Simulation summary

LiCu2F6 [P321] was studied in PBEsol+D3(BJ), where its density of states within about 0.2 eV of the Fermi level equals 0.547 states/eV per atom, its spin polarisation near the Fermi level equals 1.92 % and its largest spin moment on one atom equals 0.494 μB.
Lu5Sb3S [P63/mcm] was studied in PET-OMAD-S (machine-learned potential), where its shear modulus (Hill average) equals 36.06 GPa, its Young's modulus (Hill average) equals 92.34 GPa, its elastic constant C11 equals 136.2 GPa, its elastic constant C12 equals 53.55 GPa, its elastic constant C13 equals 38.50 GPa and its elastic constant C33 equals 105.3 GPa.
Within r²SCAN, Ca2LaBiO6 [C2/m] is found to have a density of 5.716 g/cm³, a mean distance to the nearest neighbour of 2.182 Å, a lattice constant a of 10.21 Å, a lattice constant b of 6.050 Å, a lattice constant c of 5.896 Å and a β of the conventional cell of 123.3 °.
In5P2As3 [I-4m2] (+0.8% biaxial strain in the (110) plane) was studied in GFN1-xTB (tight binding), where its energy relative to the unstrained cell equals 0.599 meV/atom and its mean in-plane stress, positive in tension equals 0.439 GPa.
Within LDA, TiWMn [I4mm] (+1% equibiaxial strain in (110)) is found to have a density of states within about 0.2 eV of the Fermi level of 0.450 states/eV per atom and a mean Fermi velocity of 5.130 10⁵ m/s.
PtPd4Ag3Au [Imm2] ([001]–[100] shear strain: +3.38%) was studied in r²SCAN, where its density of states within about 0.2 eV of the Fermi level equals 0.502 states/eV per atom, its energy relative to the unstrained cell equals 3.995 meV/atom and its shear stress equals 2.442 GPa.
Within PBEsol+DMFT, Mo2Pd3Au3 [Pmmn] is found to have a largest lasting moment of a d shell in the paramagnet of 1.396 μB, a largest instantaneous moment of a d shell of 2.316 μB and a mass enhancement of the quasiparticles of 1.745.
Within SCAN0, Cu2AlBO4 [I-4] is found to have a calculated band gap of 3.1 eV.
CrNb4 [C2/m] was studied in MACE-MPA-0 (machine-learned potential), where its lowest optical phonon at the zone centre (negative if imaginary) equals 109.3 cm⁻¹.
C6H2Al2Cl2O4 [P-1] was studied in HSE06+D3, where its calculated smallest direct gap equals 3.597 eV.
Zr2Hf2S7Se [Cm] (at 2 GPa) was studied in HSE06, where its calculated smallest direct gap equals 0.999 eV.
Rb4CuAu3O8 [Cm] (at 0.5 GPa) was studied in PBEsol, where its mean electron mass equals 2.32 electron masses.
Within optB88-vdW, AgAuS [C2/c] is found to have a mean electron mass of 0.12 electron masses.
Within MS-PBEl, In5PSb4 [Cmmm] (at 1 GPa) is found to have a density of states within about 0.2 eV of the Fermi level of 0.477 states/eV per atom.
Within rVV10, Pt2NbS6 [C2/m] is found to have a density of states within about 0.2 eV of the Fermi level of 0.614 states/eV per atom.
ScRu2P2 [I4/mmm] was studied in PBEsol, where its density of states within about 0.2 eV of the Fermi level equals 0.399 states/eV per atom.
Within HSE06, CsPo [Pbam] is found to have a calculated band gap of 1.3 eV.
V2CrSi6 [C222] (+3% (100) biaxial strain, out-of-plane dimension fixed) was studied in r²SCAN (remark: doubtful), where its energy relative to the unstrained cell equals 32.80 meV/atom.
Within HSE12s, Hg3HfSe2Br6 [P21/c] is found to have a calculated band gap of 3.3 eV.
Within PBEsol, MnAl [Pm-3m] (+1% equibiaxial strain in (110)) is found to have a volume of 13 Å³ per atom.
AgIn2Br7 [R-3m] was studied in vdW-DF-cx, where its density of states within about 0.2 eV of the Fermi level equals 0.518 states/eV per atom.
Si [Ia-3] (-1.5% uniaxial strain parallel to [110]) was studied in HSE06, where its energy relative to the unstrained cell equals 2.241 meV/atom and its uniaxial stress, positive in tension equals -2.699 GPa.
PoAsBr [P3m1] was studied in r²SCAN+rVV10, where its mean electron mass equals 0.19 electron masses.
Within PET-MAD-S 1.6 (machine-learned potential), LiTlTe2 [I-42d] is found to have an energy of formation of -0.6 eV per atom.